Calculated properties

compound  space group  functional  D(EF) [per eV per atom]
yttrium rhodium platinum boride Y₂Rh₄Pt₂B  No. 139  r2SCAN  0.84
tantalum nickel boride TaNi₂B₄  No. 71  r2SCAN  0.38
SrPtSb  P63/mmc  r²SCAN+rVV10  0.53
Ta-Rh-Pt compound Ta₅RhPt₄  No. 123  r2SCAN  0.59
Ag-Al compound Ag₈Al₃  No. 12  r2SCAN  0.27
barium gold germanide BaAu₆Ge₂  No. 123  r2SCAN  0.29
scandium rhodium germanide Sc₂RhGe₂  No. 127  r2SCAN  0.52
thallium yttrium protactinium telluride Tl₄Y₃PaTe₈  No. 166  r²SCAN+rVV10  0.18